First-principles data

Within r2SCAN meta-GGA, a neutral Ge vacancy in YbMn2Ge2 (space group I4/mmm) (25-atom cell, from the pure elements) (remark: doubtful: it includes the strain energy of another functional's geometry) is found to have an E_form of 2.3 eV.
A V_In[0] center in tetragonal ScZnIn2 (space group #123) (32-site supercell, all Δμ = 0 relative to the elemental phases) was studied in r2SCAN meta-GGA (remark: doubtful), where its E_form equals 1.5 eV.
An As_Sc[0] center (next to 3 As and 3 S) in triclinic Sc6SbAs3S2 (space group #2) (36-site supercell, all Δμ = 0 relative to the elemental phases) was studied in r2SCAN meta-GGA, where its E_form equals 4.4 eV.
Within HSE06 hybrid DFT, a neutral Ge-on-Te antisite in PdGeTe (space group P213) (24-atom cell, from the pure elements) (remark: doubtful: it includes the strain energy of another functional's geometry) is found to have an E_form of 1.0 eV.
A neutral Li interstitial in Hf2Pt3Se5Te5 (space group P1) (30-atom cell, from the pure elements) was studied in PET-OMat-S (machine-learned potential) (remark: doubtful: it includes the strain energy of another functional's geometry), where its E_form equals -1.1 eV.
A V_Cu[0] center (site 3 of 3) in tetragonal La2Cu4Zn3In (space group #115) (30-site supercell, all Δμ = 0 relative to the elemental phases) was studied in DFT (PBEsol), where its E_form equals 0.3 eV.
Within r2SCAN+SOC, a neutral La vacancy in La2Pd6Zn (space group P-3m1) (27-atom cell, from the pure elements) (remark: doubtful: it includes the strain energy of another functional's geometry) is found to have an E_form of 5.1 eV.
An As_S[0] center in rhombohedral La8AsTe4S3 (space group #166) (32-site supercell, all Δμ = 0 relative to the elemental phases) was studied in DFT-LDA (remark: doubtful: it includes the strain energy of another functional's geometry), where its E_form equals 1.1 eV.